DFT results

[rev-vdW-DF2] PF* → F* + P* on tetragonal MoSi2(110) (Mo/Si-terminated) (remark: this method missed its lab check; the saddle is mainly another motion than the bond's breaking): activation barrier from the adsorbed reactant = 0.18 eV
[optB88-vdW//rev-vdW-DF2] the reaction Co(iPr-amd)2* → Co(CH3CH(CH3)NC(CH2)NCH(CH3)CH3)(iPr-amd)* + H* on Si-terminated CoSi2(111) precovered with 2.0 N(CH3)2 per nm², 1.49 nm² cell, iPr-amd: N,N'-diisopropylacetamidinate (remark: the same calculation in rev-vdW-DF2 missed its lab check on clean surfaces' barriers): activation barrier from the adsorbed reactant = 1.13 eV, energy of the transition state relative to the gas-phase reactant = -0.65 eV
[r2SCAN+rVV10//rev-vdW-DF2] elementary step RuCl2(CO)3* → RuCl2(CO)2* + CO* on Ru(0001) at an Al precoverage of 13.8 nm⁻², 1.02 nm² cell (remark: the same calculation in rev-vdW-DF2 missed its lab check on clean surfaces' barriers; an adsorbed state may be short-lived; it may split as it lands; the surface itself rearranges; only an estimate, as no saddle converged): activation barrier from the adsorbed reactant = 1.30 eV
[optB88-vdW//rev-vdW-DF2] Ni(CO)4_ad → Ni(CO)3_ad + CO_ad on I-precovered NiSi2(111) (Si-term., 5.2 I_ad/nm²), 1.15 nm² cell (remark: the same calculation in rev-vdW-DF2 missed its lab check on clean surfaces' barriers; only an estimate, as no saddle converged): activation barrier from the adsorbed reactant = 1.03 eV, energy of the transition state relative to the gas-phase reactant = 0.53 eV
[optB88-vdW//rev-vdW-DF2] the reaction AlHI* → AlI* + H* on Al-terminated Ni2Al3(10-11) (remark: the same calculation in rev-vdW-DF2 missed its lab check): activation barrier from the adsorbed reactant = 0.30 eV
[r2SCAN+rVV10//rev-vdW-DF2] H2O* dissociation to OH* and H* on the Ir(111) surface at a Cp precoverage of 1.9 nm⁻², 1.61 nm² cell (remark: the same calculation in rev-vdW-DF2 missed its lab check on clean surfaces' barriers; the layer rearranges into a lower form than its reference; the layer has a lower arrangement that the search missed; counts from the reactant's rearranged layer; the top may be too high, as its layer is in a higher form than the reactant's): activation barrier from the adsorbed reactant = 0.79 eV
[RPBE//rev-vdW-DF2] reaction Ti(N(CH3)2)2Cl2* → Ti(N(CH3)2)2Cl* + Cl* on Si-terminated C54-TiSi2(111) precovered with 8.8 Si per nm², 1.36 nm² cell (remark: DFT didn't follow the whole path; the reactant is unbound in this method, so this means little): activation barrier from the adsorbed reactant = 0.27 eV
[optB88-vdW//rev-vdW-DF2] reaction Rh(C2H4)2(acac)* → Rh(CH3C(O)CHC(CH2)O)(C2H4)2* + H* on Rh(111) precovered with 6.4 CH3 per nm², 1.57 nm² cell, acac: acetylacetonate (remark: the same calculation in rev-vdW-DF2 missed its lab check on clean surfaces' barriers; the barrier may be too high, as the path starts above the reactants' lowest state): activation barrier from the adsorbed reactant = 1.14 eV
[r2SCAN+rVV10//rev-vdW-DF2] reaction Mo(CH2CHCH2)Cp(CO)2* → Mo(CH2CHCH)Cp(CO)2* + H* on Mo(110) precovered with 4.6 O per nm², 1.75 nm² cell (remark: the same calculation in rev-vdW-DF2 missed its lab check on clean surfaces' barriers): activation barrier from the adsorbed reactant = 0.48 eV, energy of the transition state less that on the clean surface, both relative to the gas = -0.10 eV
[rev-vdW-DF2] reaction Ni(iPr-dad)* → Ni(CH3CH(CH3)NCHCHNC(CH3)CH3)* + H* on Ni/Si-terminated NiSi(010) (axes b < a < c), iPr-dad: 1,4-diisopropyl-1,4-diazabutadiene (remark: this method missed its lab check; the surface itself rearranges): activation barrier from the adsorbed reactant = 0.64 eV
[optB88-vdW//rev-vdW-DF2] Al(C2H5)3F* → Al(C2H5)2F* + C2H5* on D0₂₃ ZrAl3(110) (Al-terminated) (remark: the same calculation in rev-vdW-DF2 missed its lab check): activation barrier from the adsorbed reactant = 0.54 eV
[RPBE//rev-vdW-DF2] reaction Ti(N(CH3)2)3(Cp)* → Ti(N(CH3)2)2(Cp)* + N(CH3)2* on N/Ti-terminated TiN(100) (remark: the reactant is unbound in this method, so this means little): activation barrier from the adsorbed reactant = 1.15 eV
[RPBE//rev-vdW-DF2] the reaction TiI4* → TiI3* + I* on Al-terminated Al3Ti(110) precovered with 17.1 Al per nm², 1.4 nm² cell (remark: an adsorbed state may be short-lived; it may split as it lands; the saddle has no imaginary mode on a rigid slab): activation barrier from the adsorbed reactant = 0.02 eV
[rev-vdW-DF2] CCHCHCHC(ads) → CHCHCHC(ads) + C(ads) on Pt(111) (remark: this method missed its lab check; the barrier may be too low, as DFT didn't follow the whole path): activation barrier from the adsorbed reactant = 1.64 eV
[r2SCAN+rVV10//rev-vdW-DF2] the reaction AlH(Cp)* → AlH* + (Cp)* on Al/Cu-terminated θ-CuAl2(101) (remark: the same calculation in rev-vdW-DF2 missed its lab check; DFT didn't follow the whole path): activation barrier from the adsorbed reactant = 0.59 eV
[optB88-vdW//rev-vdW-DF2] reaction AlCpCl2* → AlCl2* + (Cp)* on Al-terminated NiAl(100) (remark: the same calculation in rev-vdW-DF2 missed its lab check; an adsorbate's ring lies on the surface, and has nearly left its metal): activation barrier from the adsorbed reactant = 0.16 eV